{"compound": "AgBSe2", "space_group": "P21", "method": "r2SCAN meta-GGA", "silver electric field gradient (Vzz) [×10²¹ V/m²]": -10.1, "asymmetry parameter η of the Ag EFG tensor": 0.24, "boron electric field gradient (Vzz) [×10²¹ V/m²]": 2.30, "asymmetry parameter η of the B EFG tensor": 0.25, "modulus of the boron nuclear quadrupole coupling e²Qq/h [MHz]": 2.26, "B NQR frequency ν_NQR (highest line) [MHz]": 1.14}
{"compound": "tetragonal intermetallic Nb2CoPd", "space_group": "P4/mmm", "method": "r2SCAN meta-GGA", "niobium electric field gradient (Vzz) [×10²¹ V/m²]": -1.25, "asymmetry parameter η of the Nb EFG tensor": 0.00, "modulus of the niobium nuclear quadrupole coupling e²Qq/h [MHz]": 9.69, "Nb NQR frequency ν_NQR (highest line) [MHz]": 1.62, "cobalt electric field gradient (Vzz) [×10²¹ V/m²]": -2.04, "asymmetry parameter η of the Co EFG tensor": 0.00}
{"compound": "tetragonal CaGd4N4O", "space_group": "I4/m", "method": "r2SCAN meta-GGA", "calcium electric field gradient (Vzz) [×10²¹ V/m²]": 2.21, "asymmetry parameter η of the Ca EFG tensor": 0.00, "modulus of the calcium nuclear quadrupole coupling e²Qq/h [MHz]": 2.18, "Ca NQR frequency ν_NQR (highest line) [MHz]": 0.468, "gadolinium electric field gradient (Vzz) [×10²¹ V/m²]": 11.7, "asymmetry parameter η of the Gd EFG tensor": 0.36}
{"compound": "monoclinic copper nickel cobalt oxide (CuNiCoO4)", "space_group": "C2/m", "method": "r²SCAN+U", "copper electric field gradient (Vzz) [×10²¹ V/m²]": 18.3, "asymmetry parameter η of the Cu EFG tensor": 0.50, "modulus of the copper nuclear quadrupole coupling e²Qq/h [MHz]": 97.3, "Cu NQR frequency ν_NQR (highest line) [MHz]": 50.6, "nickel electric field gradient (Vzz) [×10²¹ V/m²]": -1.48, "asymmetry parameter η of the Ni EFG tensor": 0.68}
{"compound": "tetragonal intermetallic Y2Ni3IrGa4", "space_group": "P-4m2", "method": "r2SCAN meta-GGA", "yttrium electric field gradient (Vzz) [×10²¹ V/m²]": 1.47, "asymmetry parameter η of the Y EFG tensor": 0.87}
{"compound": "CaScNi2P2", "space_group": "P-3m1", "method": "r2SCAN meta-GGA", "calcium electric field gradient (Vzz) [×10²¹ V/m²]": -1.19, "asymmetry parameter η of the Ca EFG tensor": 0.00, "modulus of the calcium nuclear quadrupole coupling e²Qq/h [MHz]": 1.18, "Ca NQR frequency ν_NQR (highest line) [MHz]": 0.253, "scandium electric field gradient (Vzz) [×10²¹ V/m²]": -0.79, "asymmetry parameter η of the Sc EFG tensor": 0.00}
{"compound": "orthorhombic cadmium manganese chromium sulfide (CdMnCrS4)", "space_group": "Imma", "method": "r2SCAN meta-GGA", "cadmium electric field gradient (Vzz) [×10²¹ V/m²]": 2.10, "asymmetry parameter η of the Cd EFG tensor": 0.12, "manganese electric field gradient (Vzz) [×10²¹ V/m²]": -1.29, "asymmetry parameter η of the Mn EFG tensor": 0.21, "modulus of the manganese nuclear quadrupole coupling e²Qq/h [MHz]": 10.3, "Mn NQR frequency ν_NQR (highest line) [MHz]": 3.05}
{"compound": "rhombohedral As2C3Zr5", "space_group": "R-3m", "method": "r2SCAN meta-GGA", "arsenic electric field gradient (Vzz) [×10²¹ V/m²]": -3.59, "asymmetry parameter η of the As EFG tensor": 0.00, "modulus of the arsenic nuclear quadrupole coupling e²Qq/h [MHz]": 27.0, "As NQR frequency ν_NQR (highest line) [MHz]": 13.5}
{"compound": "AgGaAl14", "space_group": "Amm2", "method": "r2SCAN meta-GGA", "gallium electric field gradient (Vzz) [×10²¹ V/m²]": 2.07, "asymmetry parameter η of the Ga EFG tensor": 0.31, "modulus of the gallium nuclear quadrupole coupling e²Qq/h [MHz]": 8.57, "Ga NQR frequency ν_NQR (highest line) [MHz]": 4.35}
{"compound": "orthorhombic silver bismuth scandium sulfide (AgBi2ScS5)", "space_group": "Cmc2_1", "method": "r2SCAN meta-GGA", "silver electric field gradient (Vzz) [×10²¹ V/m²]": -7.82, "asymmetry parameter η of the Ag EFG tensor": 0.38, "scandium electric field gradient (Vzz) [×10²¹ V/m²]": -1.31, "asymmetry parameter η of the Sc EFG tensor": 0.90, "modulus of the scandium nuclear quadrupole coupling e²Qq/h [MHz]": 6.96, "Sc NQR frequency ν_NQR (highest line) [MHz]": 1.36}
{"compound": "monoclinic KO8P2Pu", "space_group": "C2/m", "method": "r²SCAN+U", "potassium electric field gradient (Vzz) [×10²¹ V/m²]": -2.07, "asymmetry parameter η of the K EFG tensor": 0.01, "modulus of the potassium nuclear quadrupole coupling e²Qq/h [MHz]": 3.02, "K NQR frequency ν_NQR (highest line) [MHz]": 1.51, "phosphorus electric field gradient (Vzz) [×10²¹ V/m²]": -5.15, "asymmetry parameter η of the P EFG tensor": 0.20}
{"compound": "C6H7CdI2NO", "space_group": "P-1", "method": "r²SCAN+rVV10", "nitrogen electric field gradient (Vzz) [×10²¹ V/m²]": 5.53, "asymmetry parameter η of the N EFG tensor": 0.45, "modulus of the nitrogen nuclear quadrupole coupling e²Qq/h [MHz]": 2.74, "N NQR frequency ν_NQR (highest line) [MHz]": 2.36, "cadmium electric field gradient (Vzz) [×10²¹ V/m²]": -4.88, "asymmetry parameter η of the Cd EFG tensor": 0.26}
{"compound": "tetragonal Be2GeO7Sm2", "space_group": "P-42_1m", "method": "r2SCAN meta-GGA", "beryllium electric field gradient (Vzz) [×10²¹ V/m²]": -0.46, "asymmetry parameter η of the Be EFG tensor": 0.64, "modulus of the beryllium nuclear quadrupole coupling e²Qq/h [MHz]": 0.590, "Be NQR frequency ν_NQR (highest line) [MHz]": 0.315, "germanium electric field gradient (Vzz) [×10²¹ V/m²]": 0.83, "asymmetry parameter η of the Ge EFG tensor": 0.00}
{"compound": "monoclinic BiFO4S", "space_group": "C2/m", "method": "r2SCAN meta-GGA", "bismuth electric field gradient (Vzz) [×10²¹ V/m²]": -17.5, "asymmetry parameter η of the Bi EFG tensor": 0.12, "modulus of the bismuth nuclear quadrupole coupling e²Qq/h [MHz]": 178, "Bi NQR frequency ν_NQR (highest line) [MHz]": 29.7, "sulfur electric field gradient (Vzz) [×10²¹ V/m²]": -2.58, "asymmetry parameter η of the S EFG tensor": 0.85}
{"compound": "monoclinic LiCm2OsO6", "space_group": "P2_1/c", "method": "r2SCAN meta-GGA", "lithium electric field gradient (Vzz) [×10²¹ V/m²]": -0.078, "asymmetry parameter η of the Li EFG tensor": 0.68, "modulus of the lithium nuclear quadrupole coupling e²Qq/h [MHz]": 0.075, "Li NQR frequency ν_NQR (highest line) [MHz]": 0.041}
{"compound": "orthorhombic FeLuO3", "space_group": "Pnma", "method": "r²SCAN+U", "lutetium electric field gradient (Vzz) [×10²¹ V/m²]": -19.9, "asymmetry parameter η of the Lu EFG tensor": 0.70, "modulus of the lutetium nuclear quadrupole coupling e²Qq/h [MHz]": 1682, "Lu NQR frequency ν_NQR (highest line) [MHz]": 342, "iron electric field gradient (Vzz) [×10²¹ V/m²]": -1.63, "asymmetry parameter η of the Fe EFG tensor": 0.62}
{"compound": "Ba4N2BrCl", "space_group": "R-3m", "method": "r²SCAN+rVV10", "nitrogen electric field gradient (Vzz) [×10²¹ V/m²]": 0.89, "asymmetry parameter η of the N EFG tensor": 0.00, "modulus of the nitrogen nuclear quadrupole coupling e²Qq/h [MHz]": 0.440, "N NQR frequency ν_NQR (highest line) [MHz]": 0.330, "bromine electric field gradient (Vzz) [×10²¹ V/m²]": 5.10, "asymmetry parameter η of the Br EFG tensor": 0.00}
{"compound": "V6MoFe5", "space_group": "Immm", "method": "r2SCAN meta-GGA", "molybdenum electric field gradient (Vzz) [×10²¹ V/m²]": 0.96, "asymmetry parameter η of the Mo EFG tensor": 0.40, "modulus of the molybdenum nuclear quadrupole coupling e²Qq/h [MHz]": 0.509, "Mo NQR frequency ν_NQR (highest line) [MHz]": 0.148}
{"compound": "orthorhombic intermetallic HfNb5", "space_group": "Cmmm", "method": "r2SCAN meta-GGA", "hafnium electric field gradient (Vzz) [×10²¹ V/m²]": 4.29, "asymmetry parameter η of the Hf EFG tensor": 0.68, "modulus of the hafnium nuclear quadrupole coupling e²Qq/h [MHz]": 350, "Hf NQR frequency ν_NQR (highest line) [MHz]": 71.3}
{"compound": "monoclinic cesium rubidium protactinium sulfide (CsRb2PaS4)", "space_group": "C2/m", "method": "r²SCAN+rVV10", "cesium electric field gradient (Vzz) [×10²¹ V/m²]": -19.4, "asymmetry parameter η of the Cs EFG tensor": 0.27, "modulus of the cesium nuclear quadrupole coupling e²Qq/h [MHz]": 1.61, "Cs NQR frequency ν_NQR (highest line) [MHz]": 0.342, "rubidium electric field gradient (Vzz) [×10²¹ V/m²]": -2.80, "asymmetry parameter η of the Rb EFG tensor": 0.51}
{"compound": "rhombohedral palladium silver boride (Pd2AgB)", "space_group": "R3m", "method": "r2SCAN meta-GGA", "silver electric field gradient (Vzz) [×10²¹ V/m²]": -4.56, "asymmetry parameter η of the Ag EFG tensor": 0.00, "boron electric field gradient (Vzz) [×10²¹ V/m²]": 0.22, "asymmetry parameter η of the B EFG tensor": 0.00, "modulus of the boron nuclear quadrupole coupling e²Qq/h [MHz]": 0.220, "B NQR frequency ν_NQR (highest line) [MHz]": 0.110}
{"compound": "Ta2Mo2C3", "space_group": "C2/m", "method": "r2SCAN meta-GGA", "tantalum electric field gradient (Vzz) [×10²¹ V/m²]": 16.6, "asymmetry parameter η of the Ta EFG tensor": 0.11, "modulus of the tantalum nuclear quadrupole coupling e²Qq/h [MHz]": 1269, "Ta NQR frequency ν_NQR (highest line) [MHz]": 272, "molybdenum electric field gradient (Vzz) [×10²¹ V/m²]": -3.23, "asymmetry parameter η of the Mo EFG tensor": 0.45}
{"compound": "cubic cesium strontium mercury fluoride (Cs2SrHgF6)", "space_group": "Fm-3m", "method": "r2SCAN meta-GGA", "cesium electric field gradient (Vzz) [×10²¹ V/m²]": 0.00, "strontium electric field gradient (Vzz) [×10²¹ V/m²]": 0.00, "mercury electric field gradient (Vzz) [×10²¹ V/m²]": 0.00, "fluorine electric field gradient (Vzz) [×10²¹ V/m²]": 5.48, "asymmetry parameter η of the F EFG tensor": 0.00}
{"compound": "orthorhombic C12H6N2O4Pb", "space_group": "Pmn2_1", "method": "r²SCAN+rVV10", "lead electric field gradient (Vzz) [×10²¹ V/m²]": 2.03, "asymmetry parameter η of the Pb EFG tensor": 0.31, "nitrogen electric field gradient (Vzz) [×10²¹ V/m²]": -8.12, "asymmetry parameter η of the N EFG tensor": 0.17, "modulus of the nitrogen nuclear quadrupole coupling e²Qq/h [MHz]": 4.01, "N NQR frequency ν_NQR (highest line) [MHz]": 3.18}